Calculated properties

With harmonic transition-state theory on rev-vdW-DF2, we obtain for the reaction Ru(C2H5)Cp(CO)* → RuCp(CO)* + C2H5* on Ru(10-15) (remark: this method missed its lab check on barriers; the barrier may be far too high, as the path may not begin at the reactant's lowest pose) a log10(kf/s⁻¹) at 200 °C of 6.7, a log10(kf/s⁻¹) at 300 °C of 7.9, a log10(kf/s⁻¹) at 400 °C of 8.8 and a log10 kb (s⁻¹ per site, unit coverages) at 300 °C of 2.2.
With harmonic transition-state theory on rev-vdW-DF2, we obtain for HCOOH* → HCO* + OH* on Mo(110) (remark: this method missed its lab check on barriers) a log10(kf/s⁻¹) at 200 °C of 11.0, a log10(kf/s⁻¹) at 300 °C of 11.5, a log10(kf/s⁻¹) at 400 °C of 11.7, a log10 kb (s⁻¹ per site, unit coverages) at 300 °C of -2.5 and a log10 of the reaction probability per incident gas molecule at 300 °C of 0.0.